## clean Rh(111) surface, surface Rh atom (bonded to 9 Rh, and to Al of the adsorbate; level with the adsorbate-free surface's top heavy atom) beside intact adsorbed AlMeCl2, adsorption density 1.01 nm⁻²
r2SCAN ΔSCF on r2SCAN+rVV10 geometries results
remark: its lab check passed, but had no case like this
core-level Rh 3d5/2 binding energy (from the Fermi level, calibrated to one measured line): 306.82 eV
core-level Rh 3d5/2 binding-energy shift (relative to the substrate's own line): -0.40 eV
initial-state part of the Rh 3d5/2 shift (relative to the substrate's own line): -0.56 eV
final-state (screening) part of the Rh 3d5/2 shift (relative to the substrate's own line): 0.16 eV

## D022 TaNi<sub>3</sub>, r2SCAN-relaxed structure
PBEsol + Boltzmann transport with a constant mean free path results
remark: the same calculation in r2SCAN missed its lab check
apparent carrier density from the size of the mean Hall coefficient at 295 K: 6.56 ×10²² cm⁻³
Hall mobility at 295 K per nm of mean free path: 0.713 cm²/(V s)

## gaseous Ir(OMe), name: methoxoiridium
PBE0-D3(BJ)//ωB97X-D3(BJ) results
remark: not checked against measurements
adiabatic ionization energy: 8.17 eV
vertical electron affinity: 1.21 eV

## α-cristobalite SiO2(101) with 4.9 single silanols per nm², reaction O-HfCl3* + HCOOH → O-HfCl2(O2CH)* + HCl (co-reactant's ligand exchange; following O-H* + HfCl4 → O-HfCl3* + HCl; the grafted Hf is bonded to one O and one OH of the surface), 1.63 nm² cell
transition-state theory on ωB97M-V//r2SCAN+rVV10 results
remark: r2SCAN+rVV10 missed its lab check on barriers; the products lie above the transition state; the saddle may be that of another motion
log10 of the rate of crossing the barrier in s⁻¹ (from the gas at 1 Torr, per free site, 200 °C): 1.8
log10 of the rate of crossing the barrier in s⁻¹ (from the gas at 1 Torr, per free site, 300 °C): 1.7
log10 of the rate of crossing the barrier in s⁻¹ (from the gas at 1 Torr, per free site, 400 °C): 1.6
log10 of the rate constant of crossing the barrier in s⁻¹ (from the adsorbed state, 100 °C): 0.1
log10 of the rate constant of crossing the barrier in s⁻¹ (from the adsorbed state, 200 °C): 2.9
log10 of the rate constant of crossing the barrier in s⁻¹ (from the adsorbed state, 300 °C): 4.6

## bare rutile TiO2(110), Cl atom (in ClMoO2; bonded to Mo, and to Ti of the surface) of the adsorbed product of the step MoO2Cl2 → MoO2Cl* + Cl*, coverage 0.87 per nm²
HSE06 ΔSCF on r2SCAN+rVV10 geometries results
remark: its lab check passed, but had no case like this; the product may have lower forms
core-level Cl 2p3/2 binding energy (from the vacuum level of the adsorbate-free surface, calibrated to one measured line): 204.56 eV

## β-Ga2O3 [C2/m], Fe on Ga's site, on the 4i site with 6 O neighbours at a mean 2.00 Å
r2SCAN with HSE06 band edges results
remark: less sure for a partly filled d or f shell; the carriers may be the host's own; a charge may not be stable; the host's gap may be too narrow; this method missed its lab check
transition level above valence band (+2/+1): 0.82 eV
transition level below conduction band (+2/+1): 3.38 eV

## single gas-phase pair of neutral F and Ne atoms, lowest state found, E(AB) − E(A) − E(B)
scalar-relativistic CCSD(T) results
remark: not checked against measurements
interaction energy (0.7 Å apart): 74.23 eV
interaction energy (0.8 Å apart): 45.37 eV
interaction energy (0.9 Å apart): 30.14 eV
interaction energy (1 Å apart): 21.97 eV
interaction energy (1.1 Å apart): 15.54 eV
interaction energy (1.2 Å apart): 9.772 eV

## single Ir adatom at an Mg-substituted A-type step of Ir(111), with every second edge atom replaced by Mg
transition-state theory on PBEsol with r2SCAN+rVV10's prefactor results
remark: the same calculation in r2SCAN+rVV10 missed its lab check on barriers; the adatom is metastable, as it's lower once it enters or rearranges the surface; the added element's arrangement is assumed
rate per path of descending the step by a hop (25 °C): 1.2e-09 s⁻¹
rate per path of descending the step by a hop (100 °C): 2.2e-05 s⁻¹
rate per path of descending the step by a hop (250 °C): 1.7 s⁻¹
rate per path of descending the step by a hop (400 °C): 840 s⁻¹

## Si-alloyed SrTiO<sub>3</sub> perovskite with 1 Si on the Ti sublattice per 8 formula units, zero-stress R-3 structure, a<sub>pc</sub> ≤ b<sub>pc</sub> ≤ c<sub>pc</sub>, single domain, fixed strain, T = 0 K
PBEsol results
remark: the same calculation in r2SCAN+rVV10 missed its lab check; omits the quantum motion that keeps real SrTiO3 non-polar
permittivity between fields of ±1 MV/cm (along c): 194
polarization induced by 1 MV/cm (along c): 17.11 μC/cm²
energy density stored at 1 MV/cm (along c): 5.78 J/cm³

## AlAs, interstitial Zn, +2 charge state, 1 × 10²⁰ defects per cm³, at 300 K within the relaxation time approximation, excluding scattering by free carriers
HSE06 (partly with r2SCAN force constants) + T-matrix and Boltzmann transport results
remark: the same calculation in r2SCAN missed its lab check on dopants that give free carriers; the defect's scattering is probably a little low
phonon frequency (below which 50% of the heat is carried): 1.5 THz
phonon mean free path (below which 50% of the heat is carried): 440 nm

## B segregated to the coincidence interface between Mo(110) and body-centered cubic Ta(110), one solute per 0.63 nm² of interface, lattice-matched at 9:8 surface cells with a 19.5° twist, mismatch strain of 1.1% and 1.1% taken up by Ta
RPBE results
remark: not checked against measurements; an idealized interface, with no sites tried inside the Ta; an atom of the conductor has entered the other material
segregation energy from an interstitial site in bulk Mo (negative if bound) (most stable site): -1.73 eV

## reaction Mo(C<sub>2</sub>H<sub>4</sub>)(CO)<sub>3</sub>(g) + e⁻ → Mo(C<sub>2</sub>H<sub>4</sub>)(CO)<sub>2</sub>⁺(g) + CO(g) + 2e⁻
B2GP-PLYP-D3(BJ)//ωB97X-D3(BJ) results
remark: not checked against measurements; a ground state's spin is unsure
thermochemical threshold energy at 0 K: 9.42 eV